optB88-vdW//rev-vdW-DF2 predicts that atomic H adsorbed on Ir(111) precovered with 1.2 (MeCp) per nm² (periodic surface cell of 1.61 square nanometres) (remark: the same calculation in rev-vdW-DF2 missed its lab check on clean surfaces) has a formation energy with H₂(g) as the reference state of -0.39 eV.

DFT-HSE06 gives oxygen vacancy in amorphous InGaZnO₄ (averaged over 4 sites whose O site has 3 In and 1 Zn neighbours, Fermi energy at the CBM, μ taken from ½O₂) (remark: a learned potential made the glass; not checked against measurements) a formation energy of the defect in the +2 charge state of 3.41 eV.

rev-vdW-DF2 gives CN adspecies on the Al termination of CuAl₂(001) (theta phase) (remark: this method missed its lab check; the surface itself rearranges) a formation energy (gas-phase references: CH₄, NH₃, H₂) of 2.12 eV.

r2SCAN+rVV10//rev-vdW-DF2 predicts that SiOC(CH₃)(CHC(CH₃)(O)) on Cu(111) (remark: the same calculation in rev-vdW-DF2 missed its lab check; some starts fell apart, so it may be short-lived) has a reaction energy of formation from gaseous CH₄, H₂O, SiH₄ and H₂ of 5.22 eV.

r2SCAN+rVV10//rev-vdW-DF2 predicts that cyclo[C(CHC)CCCHCHCH] adsorbed on Mo(321) (remark: the same calculation in rev-vdW-DF2 missed its lab check) has a ΔE_form (ref. CH₄(g) and H₂(g)) of 7.13 eV.

RPBE//rev-vdW-DF2 gives CCHCHC(ads) on Ru(0001) (remark: the same calculation in rev-vdW-DF2 missed its lab check) a ΔE_form (ref. CH₄(g) and H₂(g)) of 4.80 eV.

r2SCAN+rVV10//rev-vdW-DF2 gives MoHCp adsorbed on Mo/N-terminated β-Mo2N(001) (remark: the same calculation in rev-vdW-DF2 missed its lab check) a formation energy w.r.t. Mo(s) + CH₄(g) + H₂(g) of 4.80 eV.

r2SCAN+rVV10//rev-vdW-DF2 predicts that BO(ads) on Rh(111) (remark: the same calculation in rev-vdW-DF2 missed its lab check; the slab's lower magnetic state isn't used) has a formation energy (gas-phase references: BH₃, H₂O, H₂) of -2.13 eV.